First-principles data

| Crystal | Space group | System | Theory | Result | experimental value |
|---|---|---|---|---|---|
| CaTiAs2O8 | C2/m | - | DFT-HSE06 | energy at which optical absorption first reaches 10 per micrometre 5.093 eV; reflectance at 589 nm 8.690 %; refractive index at a wavelength of 589 nm 1.836; k at 589 nm 0.000; refractive index at a wavelength of 193 nm 1.954; k at 193 nm 0.551 | - |
| HgZn5S5Se | P3m1 | uniaxial ε_[0001] = -2.4%, ε⊥ = 0 | DFT-HSE06 | energy at which optical absorption first reaches 10 per micrometre 4.169 eV; reflectance at 589 nm 17.58 %; refractive index at a wavelength of 589 nm 2.444; k at 589 nm 0.003; refractive index at a wavelength of 193 nm 2.844; k at 193 nm 1.276 | - |
| SrCaSe4 | P4/nbm | - | revTPSS | energy at which optical absorption first reaches 10 per micrometre 2.189 eV; reflectance at 589 nm 30.94 %; refractive index at a wavelength of 589 nm 3.480; k at 589 nm 0.296; refractive index at a wavelength of 193 nm 2.331; k at 193 nm 1.934 | - |
| MgC2 | P4_2/mnm | ε_biax = +1.6% in the (001) plane | DFT-HSE06 | energy at which optical absorption first reaches 10 per micrometre 5.794 eV; reflectance at 589 nm 11.31 %; refractive index at a wavelength of 589 nm 2.014; k at 589 nm 0.000; refractive index at a wavelength of 193 nm 2.809; k at 193 nm 1.213 | - |
| chalcostibite CuSbS2 | - | - | GW (G0W0@PBE) | energy at which optical absorption first reaches 10 per micrometre 1.928 eV; reflectance at 589 nm 43.78 %; refractive index at a wavelength of 589 nm 4.703; k at 589 nm 0.969; refractive index at a wavelength of 193 nm 1.894; k at 193 nm 2.117 | - |
| Pb3O4 | Pbam | - | TPSS | energy at which optical absorption first reaches 10 per micrometre 2.429 eV; reflectance at 589 nm 25.04 %; refractive index at a wavelength of 589 nm 2.973; k at 589 nm 0.284; refractive index at a wavelength of 193 nm 1.844; k at 193 nm 1.828 | Pb3O4 (phase not stated): refractive index = 2.42 (powder, at 589 nm, pigment) |
| YScO3 | Pnma | - | DFT-PBEsol | energy at which optical absorption first reaches 10 per micrometre 4.863 eV; reflectance at 589 nm 15.15 %; refractive index at a wavelength of 589 nm 2.275; k at 589 nm 0.000; refractive index at a wavelength of 193 nm 2.586 | - |
| Ag2ReCl6 | Fm-3m | - | HSE12 | energy at which optical absorption first reaches 10 per micrometre 4.358 eV; reflectance at 589 nm 12.11 %; refractive index at a wavelength of 589 nm 2.067; k at 589 nm 0.000; refractive index at a wavelength of 193 nm 2.118; k at 193 nm 0.358 | - |
| HfZr3O8 | I-42m | +1.5% (100) biaxial strain, out-of-plane dimension fixed | DFT-r2SCAN | energy at which optical absorption first reaches 10 per micrometre 5.002 eV; reflectance at 589 nm 15.13 %; refractive index at a wavelength of 589 nm 2.273; k at 589 nm 0.000; refractive index at a wavelength of 193 nm 2.983; k at 193 nm 1.057 | - |
| Rb2NaCoH6 | P-3m1 | +2.4% [0001]/[1-100] shear strain | DD-r²SCANH | energy at which optical absorption first reaches 10 per micrometre 8.307 eV; reflectance at 589 nm 4.455 %; refractive index at a wavelength of 589 nm 1.535; k at 589 nm 0.000; refractive index at a wavelength of 193 nm 1.742; k at 193 nm 0.000 | - |
| Mg2ZnCdO4 | P1 | P1 ordering | DFT-r2SCAN | energy at which optical absorption first reaches 10 per micrometre 3.818 eV; reflectance at 589 nm 11.45 %; refractive index at a wavelength of 589 nm 2.023; k at 589 nm 0.000; refractive index at a wavelength of 193 nm 2.050; k at 193 nm 0.634 | - |
| LiAgAl2Sn2Se8 | Imm2 | +0.5% uniaxial strain parallel to [001] | HSE12s | energy at which optical absorption first reaches 10 per micrometre 2.811 eV; reflectance at 589 nm 24.19 %; refractive index at a wavelength of 589 nm 2.879; k at 589 nm 0.379; refractive index at a wavelength of 193 nm 2.283; k at 193 nm 2.393 | - |
| SrCa3Po4 | Pm-3m | ε_biax = +0.5% in the (110) plane | HSEsol | energy at which optical absorption first reaches 10 per micrometre 3.019 eV; reflectance at 589 nm 22.76 %; refractive index at a wavelength of 589 nm 2.825; k at 589 nm 0.000; refractive index at a wavelength of 193 nm 1.803; k at 193 nm 2.399 | - |
| Y2Al3InN6 | P1 | - | DFT-PBEsol | energy at which optical absorption first reaches 10 per micrometre 3.247 eV; reflectance at 589 nm 21.95 %; refractive index at a wavelength of 589 nm 2.763; k at 589 nm 0.000; refractive index at a wavelength of 193 nm 1.956; k at 193 nm 1.760 | - |
| Sr2Ca2Bi2Se | I4/mmm | 2 GPa | ωB97X | energy at which optical absorption first reaches 10 per micrometre 4.801 eV; reflectance at 589 nm 17.15 %; refractive index at a wavelength of 589 nm 2.414; k at 589 nm 0.000; refractive index at a wavelength of 193 nm 2.810; k at 193 nm 1.861 | - |
| ZnSiP2 | Pna2_1 | -1.5% uniaxial strain parallel to [100] | DFT-PBEsol | energy at which optical absorption first reaches 10 per micrometre 2.590 eV; reflectance at 589 nm 36.12 %; refractive index at a wavelength of 589 nm 4.012; k at 589 nm 0.040; refractive index at a wavelength of 193 nm 1.433; k at 193 nm 2.788 | unstrained ZnSiP2 (I-42d): refractive index = 3.06 (at 900 nm, in the basal plane, 300 K) |